DFT results

- bare Cu(111), bis(ethylcyclopentadienyl)ruthenium adsorbed on a full inhibitor layer of butanoic acid (bound by nPrCOOH → C4H7O2* + ½ H2; 6.1 per nm²), less one molecule per cell,, 1.48 nm² cell, gas at 10 Pa: transition-state theory on r2SCAN+rVV10 (remark: not checked against measurements; the inhibitors move aside, over an unknown barrier; with estimated vibrations) log₁₀ of the equilibrium fractional surface coverage of the undissociated molecule at 250 °C, reactions excluded -9.1
- amorphous SiO2 with 4.1 OH·nm⁻² following the surface reaction O-H* + Ru(cymene)(chd) → O-Ru(cymene)(chd·H)*, reaction Ru(cymene)(chd·H)* + H2 → RuH(cymene)* + chd·H2, 1.45 nm² supercell, gas pressure 10 Pa: transition-state theory on r2SCAN+rVV10 (remark: not checked against measurements; a higher saddle may lie on the way; a lower path may exist; a structure isn't fully relaxed; one patch of a glass that a learned potential made; the precursor's own reaction is doubtful; the slab has a lower form; with estimated vibrations) log10 of the net turnover frequency in s⁻¹ at 150 °C, neglecting competing reactions -12.1, log10 of the net turnover frequency in s⁻¹ at 250 °C, neglecting competing reactions -9.2, log10 of the net turnover frequency in s⁻¹ at 350 °C, neglecting competing reactions -7.3, log10 of the net turnover frequency in s⁻¹ at 450 °C, neglecting competing reactions -5.9
- pristine TiN(100), bis(ethylcyclopentadienyl)ruthenium adsorbed on a full inhibitor layer of 2,2,6,6-tetramethyl-3,5-heptanedione (enol) (bound by Hthd → C11H19O2* + ½ H2; 1.7 per nm²), 1.78 nm² supercell, gas pressure 10 Pa: transition-state theory on optB88-vdW//r2SCAN+rVV10 (remark: not checked against measurements; its electronic state is in doubt; with estimated vibrations) log₁₀ of the equilibrium fractional surface coverage of the undissociated molecule at 250 °C, reactions excluded -6.5
- pristine tetragonal W2N(001) adopting the β-Mo2N structure, reaction MoCl5 → MoCl3* + Cl* + Cl* (in which further bonds part too), supercell area of 1.46 nm²: optB88-vdW//r2SCAN+rVV10 (remark: r2SCAN+rVV10 missed its lab check on barriers; its electronic state is in doubt; the slab has a lower form) activation barrier from the adsorbed state 0.38 eV, ΔE‡ relative to the separated reactants -6.74 eV
- Si(100)-(2×1), with one NH2 and one H on each dimer, and every NH2 on the same side of the row versus amorphous SiO2 with 4.1 OH per nm², initial uptake of (cyclopentadienyl)tris(dimethylamido)hafnium with no inhibitor, precursor at 10 Pa: transition-state theory on r2SCAN+rVV10 (no better than guessing on published processes) (remark: this method missed its lab check on sticking probabilities; first steps on ideal surfaces, not a film's selectivity; one patch of a glass that a learned potential made; the slab has a lower form; this approach missed its lab check on selectivity) log10 of the nitrided Si-to-SiO2 uptake rate ratio (150 °C) -6.3, log10 of the nitrided Si-to-SiO2 uptake rate ratio (250 °C) -6.8, log10 of the nitrided Si-to-SiO2 uptake rate ratio (350 °C) -7.1
- Si(100)-(2×1), with one H on each dimer atom, carrying the product of Si-H* + Ru(EtCp)(dmpd) → Si-Ru(EtCp)* + Hdmpd, reaction Ru(EtCp)* + H2 → RuH* + EtCpH, supercell area of 1.18 nm²: r2SCAN+rVV10 (remark: not checked against measurements; other bonds change too; the reference surface relaxed to a lower form) reaction energy to the adsorbed products, relative to the separated reactants -1.08 eV, reaction energy from the separated reactants to the separated products 1.35 eV, energy required to desorb the gaseous product 2.43 eV
- wurtzite-structure (B4) CoO(0001) with 5.7 bridging OH per nm², standing in for the native oxide of cobalt, reaction O-H* + Ru(tmm)(CO)3 → O-Ru(CO)3(tmm·H)* (Ru(tmm)(CO)3 = tricarbonyl(trimethylenemethane)ruthenium) at a full inhibitor layer of ethanol (bound by EtOH + OH* → C2H5O* + H2O; 5.7 per nm²), less one molecule per cell,, 1.40 nm² supercell, gas pressure 10 Pa: transition-state theory on HSE06-D3(BJ)//r2SCAN+rVV10 (remark: not checked against measurements; a higher saddle may lie on the way; a product has no bond to the surface, and might desorb; a surface atom is drawn up, over an unknown barrier; from a constrained structure, not a true saddle; other bonds change too; the constraint may raise the top; the product can fall back, so it assumes a further step that takes 1 s; with estimated vibrations) log10 of the net turnover frequency in s⁻¹ at 150 °C, neglecting competing reactions -34.7, log10 of the net turnover frequency in s⁻¹ at 250 °C, neglecting competing reactions -28.2, log10 of the net turnover frequency in s⁻¹ at 350 °C, neglecting competing reactions -23.9
- a-Al2O3 with a surface OH coverage of 7.2 per nm², reaction O-[C3H9Si]* + WF6 → O-WF5* + [C3H9Si]F at a full inhibitor layer of (dimethylamino)trimethylsilane (bound by SiMe3(NMe2) + H* → SiC3H9* + C2H7N; 2.7 per nm²), supercell area of 1.11 nm²: rev-vdW-DF2//r2SCAN+rVV10 (remark: not checked against measurements; one patch of a glass that a learned potential made; the slab has a lower form) ΔE‡ relative to the separated reactants 0.84 eV, activation barrier from the adsorbed state 1.05 eV, reaction energy to the adsorbed products, relative to the separated reactants -1.53 eV, reaction energy from the separated reactants to the separated products -0.96 eV
- bare W(110), reaction [C6H5N]H* + Hf(NMe2)4 → [C6H5N]Hf(NMe2)3* + HNMe2 (Hf(NMe2)4 = tetrakis(dimethylamido)hafnium) at a full inhibitor layer of aniline (bound by aniline → C6H6N* + ½ H2; 2.7 per nm²), less one molecule per cell,, 1.48 nm² cell: rev-vdW-DF2//r2SCAN+rVV10 (remark: not checked against measurements) reaction energy to the adsorbed products, relative to the separated reactants -0.84 eV, reaction energy from the separated reactants to the separated products -0.98 eV
- bare ruthenium(0001), H2O adsorbed on a full inhibitor layer of N,N-dimethylaniline (bound by PhNMe2 → C8H10N* + ½ H2; 1.9 per nm²), supercell area of 1.57 nm²: r2SCAN+rVV10 (remark: this method missed its lab check on layers' densities and losses) molecular adsorption energy, E(surface + molecule) − E(surface) − E(molecule) -0.47 eV
- pristine NiAl(110), reaction Ru(tmm)(CO)3 → Ru(tmm)(CO)2* + CO* (Ru(tmm)(CO)3 = tricarbonyl(trimethylenemethane)ruthenium), supercell area of 0.92 nm²: optB88-vdW//r2SCAN+rVV10 (remark: r2SCAN+rVV10 missed its lab check on barriers; a higher saddle may lie on the way; a lower path may exist) ΔE‡ relative to the separated reactants -0.39 eV
- bare molybdenum(110), reaction C9H13O3Si* + H2 → SiPh(OMe)3 + H* at a full inhibitor layer of trimethoxy(phenyl)silane (bound by SiPh(OMe)3 → SiC9H13O3* + ½ H2; 1.3 per nm²), supercell area of 1.54 nm²: r2SCAN+rVV10 (remark: this method missed its lab check on layers' densities and losses) reaction energy to the adsorbed products, relative to the separated reactants -0.96 eV, reaction energy from the separated reactants to the separated products 3.21 eV, energy required to desorb the gaseous product 4.17 eV
- a-HfO2 (F coverage: 6.7 nm⁻²), reaction F* + MoOCl4 → Cl* + MoOFCl3, supercell area of 1.19 nm²: r2SCAN+rVV10 (remark: this method missed its lab check on barriers; one patch of a glass that a learned potential made; the slab has a lower form) activation barrier from the adsorbed state 1.21 eV, ΔE‡ relative to the separated reactants -0.46 eV
- bare Co(0001), reaction CoCp(CO)2 → Co(CO)2* + C5H5* (CoCp(CO)2 = dicarbonyl(cyclopentadienyl)cobalt) at a full inhibitor layer of acetylacetone (enol) (bound by Hacac → C5H7O2* + ½ H2; 2.7 per nm²), 1.47 nm² cell: rev-vdW-DF2//r2SCAN+rVV10 (remark: not checked against measurements; the inhibitors move aside, over an unknown barrier) reaction energy to the adsorbed products, relative to the separated reactants 0.74 eV
- amorphous MoO3 with 4.1 OH per nm² (a model of molybdenum's native oxide), carrying the product of O-H* + MoCl5 → O-MoCl4* + HCl (with that O pulled off the surface), reaction MoOCl4* + H2 → MoHOCl3* + HCl, supercell area of 1.46 nm²: r2SCAN+rVV10 (remark: not checked against measurements; one patch of a glass that a learned potential made; the precursor's own reaction is doubtful) reaction energy from the separated reactants to the separated products 0.82 eV
- amorphous WO3 slab with a surface OH density of 4.1 per nm², modeling the native oxide on tungsten, MoCl5 adsorbed on a full inhibitor layer of acetic acid (bound by AcOH + OH* → C2H3O2* + H2O; 3.4 per nm²), less one molecule per cell,, 1.46 nm² supercell, gas pressure 10 Pa: transition-state theory on HSE06-D3(BJ)//r2SCAN+rVV10 (remark: not checked against measurements; one patch of a glass that a learned potential made; with estimated vibrations) log₁₀ of the equilibrium fractional surface coverage of the undissociated molecule at 400 °C, reactions excluded -4.8
- non-crystalline Si3N4 with 4.3 surface NH2 and 4.3 surface NH per square nanometer, reaction N-H* + Hf(NMe2)4 → N-Hf(NMe2)3* + HNMe2 (Hf(NMe2)4 = tetrakis(dimethylamido)hafnium) at a full inhibitor layer of pinacolborane (bound by HBpin + H* → BC6H12O2* + H2; 1.7 per nm²), less one molecule per cell,, supercell area of 1.16 nm²: r2SCAN+rVV10 (remark: one patch of a glass that a learned potential made; the slab has a lower form) smallest of 4 reacting H–N interatomic distances at the saddle point 1.02 Å, transition-state H···N separation, maximum of 4 reacting pairs 3.67 Å, d_short(Hf-N) of the reacting pairs at the TS 2.40 Å, max of the two reacting Hf-N distances at the TS 2.45 Å
- bare cubic TaN(100), distorted, full inhibitor layer of (dimethylamino)trimethylsilane (bound by SiMe3(NMe2) → SiC5H14N* + ½ H2), 1.54 nm² cell, 1.9 molecules per nm²: optB88-vdW//r2SCAN+rVV10 (remark: r2SCAN+rVV10 missed its lab check on layers' densities and losses; its electronic state is in doubt) average energy change of the reaction per molecule -1.67 eV